First-principles data

Task: estimate the r²SCAN ΔSCF on r²SCAN+rVV10 geometries result for a Ta atom (bonded to 5 Cl, and to O of the surface) of intact adsorbed TaCl5 on hydroxyl-covered (0001) face of alpha-Al2O3 bearing 15.3 bridged OH groups per square nanometre (coverage 0.73 per nm²) (remark: not checked against measurements; a bond of the surface opens; less sure, as electrons probably drifted into a level that the hole pulls down; less sure for a transition metal in a compound).
Answer: core-level Ta 4f7/2 binding-energy shift (relative to Ta bonded to 5 Cl in gaseous TaCl5) -2.50 eV and final-state (screening) part of the Ta 4f7/2 shift (relative to Ta bonded to 5 Cl in gaseous TaCl5) -1.10 eV

Q: What does PBEsol ΔSCF on r²SCAN+rVV10 geometries give for a Ta atom (bonded to 5 O, and to O of the surface) of intact adsorbed Ta(OEt)5 on α-cristobalite SiO2(101) with 4.9 single silanols per nm² (coverage 0.61 per nm²) (remark: not checked against measurements; less sure for a transition metal in a compound)?
A: The core-level Ta 4f7/2 binding-energy shift (relative to Ta bonded to 5 O in gaseous Ta(OEt)5) is 0.21 eV.

Q: What does PBEsol ΔSCF on r²SCAN+rVV10 geometries give for a Ta atom (bonded to 5 Cl, and to O of the surface) of intact adsorbed TaCl5 on a-HfO2 functionalized with OH at 6.7 groups/nm² (coverage 0.84 per nm²) (remark: not checked against measurements; one small patch, and a learned potential made the glass; a bond of the surface opens; less sure for a transition metal in a compound)?
A: The core-level Ta 4f7/2 binding-energy shift (relative to Ta bonded to 5 Cl in gaseous TaCl5) is -2.70 eV.

Q: What does RPBE ΔSCF on r²SCAN+rVV10 geometries give for a surface Ta atom (bonded to 5 N, and to O and C of the adsorbate; 0.6 Å below the adsorbate-free surface's top heavy atom; one of 2 alike) beside intact adsorbed Mo(CO)6 on clean, distorted cubic TaN(100) surface (coverage 0.65 per nm²) (remark: its lab check passed, but had no case like this; the thin slab distorts; the surface is metastable, as it has a lower form; the slab is probably too thin, so it may be 0.4 eV off)?
A: The core-level Ta 4f7/2 binding-energy shift (relative to the substrate's own line) is 0.06 eV.

Task: estimate the r²SCAN ΔSCF on r²SCAN+rVV10 geometries result for a Ta atom (bonded to 4 N) of gaseous (tert-butylimido)tris(ethylmethylamido)tantalum (Ta(NtBu)(NEtMe)3) (isolated molecule) (remark: its lab check passed, but lacked some of these elements; less sure for a transition metal in a compound).
Answer: core-level Ta 4f7/2 binding-energy shift (relative to Ta bonded to 5 Cl in gaseous TaCl5) -4.90 eV, initial-state part of the Ta 4f7/2 shift (relative to Ta bonded to 5 Cl in gaseous TaCl5) -4.66 eV and final-state (screening) part of the Ta 4f7/2 shift (relative to Ta bonded to 5 Cl in gaseous TaCl5) -0.24 eV

Task: estimate the r²SCAN ΔSCF on r²SCAN+rVV10 geometries result for a Ta atom (in C10H28N5Ta; bonded to 5 N, and to O of the surface) of reacted Ta(NMe2)5 (split into C10H28N5Ta (on Ir and O) and 2 × H (on Ir)) on Ir(111)-(2×2) with 0.25 ML of O in fcc sites (coverage 0.98 per nm²) (remark: not checked against measurements; other products may be lower; less sure for a transition metal in a compound).
Answer: core-level Ta 4f7/2 binding-energy shift (relative to Ta bonded to 5 N in gaseous Ta(NMe2)5, after adding the adsorbate-free surface's work function) 0.70 eV, initial-state part of the Ta 4f7/2 shift (relative to Ta bonded to 5 N in gaseous Ta(NMe2)5, after adding the adsorbate-free surface's work function) 2.42 eV and final-state (screening) part of the Ta 4f7/2 shift (relative to Ta bonded to 5 N in gaseous Ta(NMe2)5, after adding the adsorbate-free surface's work function) -1.72 eV

Task: estimate the r²SCAN ΔSCF on r²SCAN+rVV10 geometries result for a Ta atom (in Cl4Ta; bonded to 4 Cl, and to 2 O of the surface) of reacted TaCl5 (split into Cl4Ta (on In and O) and Cl (on Ga)) on a-InGaZnO4 functionalized with OH at 6.9 groups/nm² (coverage 0.86 per nm²) (remark: not checked against measurements; one small patch, and a learned potential made the glass; the surface is metastable, as it has a lower form; other products may be lower; less sure for a transition metal in a compound).
Answer: core-level Ta 4f7/2 binding-energy shift (relative to Ta bonded to 5 Cl in gaseous TaCl5) -2.51 eV, initial-state part of the Ta 4f7/2 shift (relative to Ta bonded to 5 Cl in gaseous TaCl5) -1.40 eV and final-state (screening) part of the Ta 4f7/2 shift (relative to Ta bonded to 5 Cl in gaseous TaCl5) -1.11 eV

Q: What does PBEsol ΔSCF on r²SCAN+rVV10 geometries give for a Ta atom (bonded to 5 Cl, and to 2 Mo of the surface) of intact adsorbed TaCl5 on adsorbate-free Mo (110) facet (coverage 0.89 per nm²) (remark: not checked against measurements; at best metastable, as a reacted form is lower; less sure for a transition metal in a compound)?
A: The core-level Ta 4f7/2 binding-energy shift (relative to Ta bonded to 5 Cl in gaseous TaCl5, after adding the adsorbate-free surface's work function) is -5.04 eV.

Q: What does r²SCAN ΔSCF on r²SCAN+rVV10 geometries give for a Ta atom (in C8H24N4Ta; bonded to 4 N, and to 3 Ru of the surface) of the adsorbed product of the step Ta(NMe2)5 → Ta(NMe2)4* + NMe2* on bare Ru(0001) (coverage 0.99 per nm²) (remark: not checked against measurements; the product may have lower forms; less sure for a transition metal in a compound)?
A: The core-level Ta 4f7/2 binding-energy shift (relative to Ta bonded to 5 N in gaseous Ta(NMe2)5, after adding the adsorbate-free surface's work function) is -0.35 eV, the initial-state part of the Ta 4f7/2 shift (relative to Ta bonded to 5 N in gaseous Ta(NMe2)5, after adding the adsorbate-free surface's work function) is 2.10 eV and the final-state (screening) part of the Ta 4f7/2 shift (relative to Ta bonded to 5 N in gaseous Ta(NMe2)5, after adding the adsorbate-free surface's work function) is -2.45 eV.

Task: estimate the PBEsol ΔSCF on r²SCAN+rVV10 geometries result for a Ta atom (bonded to 4 N) of gaseous (tert-butylimido)tris(dimethylamido)tantalum (Ta(NtBu)(NMe2)3) (isolated molecule) (remark: its lab check passed, but lacked some of these elements; less sure for a transition metal in a compound).
Answer: core-level Ta 4f7/2 binding-energy shift (relative to Ta bonded to 5 Cl in gaseous TaCl5) -4.64 eV

Task: estimate the PBEsol ΔSCF on r²SCAN+rVV10 geometries result for a Ta atom (bonded to 5 I) of gaseous tantalum pentaiodide (TaI5) (isolated molecule) (remark: its lab check passed, but lacked some of these elements; less sure for a transition metal in a compound).
Answer: core-level Ta 4f7/2 binding-energy shift (relative to Ta bonded to 5 Cl in gaseous TaCl5) -1.47 eV

Q: What does PBEsol ΔSCF on r²SCAN+rVV10 geometries give for a Ta atom (bonded to 5 Cl, and to Ni of the surface) of intact adsorbed TaCl5 on clean (110) surface of NiAl (coverage 1.08 per nm²) (remark: not checked against measurements; less sure for a transition metal in a compound)?
A: The core-level Ta 4f7/2 binding-energy shift (relative to Ta bonded to 5 Cl in gaseous TaCl5, after adding the adsorbate-free surface's work function) is -4.16 eV.

Q: What does r²SCAN ΔSCF on r²SCAN+rVV10 geometries give for a Ta atom (in Cl4H5HfN3Ta; bonded to 2 N and 4 Cl) of the adsorbed product of the step Hf-N-H* + TaCl5 → Hf-N-TaCl4* + HCl (earlier: HfCl4 binds at N-H and loses Cl as HCl, then NH3 replaces the grafted group's Cl with NH2, releasing HCl (three times)) on β-Si3N4 (0001) facet functionalized with NH2 at 6.0/nm² and NH at 6.0/nm² (coverage 0.67 per nm²) (remark: not checked against measurements; the product may have lower forms; less sure for a transition metal in a compound)?
A: The core-level Ta 4f7/2 binding-energy shift (relative to Ta bonded to 5 Cl in gaseous TaCl5) is -4.41 eV, the initial-state part of the Ta 4f7/2 shift (relative to Ta bonded to 5 Cl in gaseous TaCl5) is -3.31 eV and the final-state (screening) part of the Ta 4f7/2 shift (relative to Ta bonded to 5 Cl in gaseous TaCl5) is -1.10 eV.